Q: What does DD-PBE0 on HSE06 geometries give for a pair made of N on a lattice site and In on a lattice site (N_Ge–In_Ge) in diamond-cubic germanium (space group Fd-3m) (at the measured lattice, charge -1, spin 1/2, about C3v symmetry, nucleus: Ge with 4 Ge at 2.45 to 2.47 Å, 6.36 Å from the atom with the most spin, mean of 6 alike) (remark: the cell is far too small for this state; sensitive to the k-mesh; the isotropic part lacks core polarization)?
A: The isotropic ⁷³Ge hyperfine coupling a is -17.1 MHz and the axial ⁷³Ge hyperfine coupling b (A∥ = a + 2b) is -0.37 MHz.

Task: estimate the r2SCAN on r2SCAN+rVV10 geometries result for a C atom (bonded to 3 H and C) of intact adsorbed acetic acid on OH-terminated α-Al2O3(0001) with terminal and bridging OH densities of 5.1 and 5.1 nm⁻², respectively (coverage 0.73 × 10¹⁴ cm⁻²) (remark: a bond of the surface opens).
Answer: Bader charge of C (ground state) 0.02 e, Bader charge of C (with the core hole, counting its charge) -1.12 e and adsorbate's gain of Bader electrons with the core hole (which overstates the charge transfer) 0.11